First-principles data

Compound, Symmetry, Method, Colour parameter L*, a* value, Colour coordinate b*, Chroma C*
Pt7Al2Sn, "I4/mmm, tetragonal", r2SCAN meta-GGA, 82, 1, 0.00, 1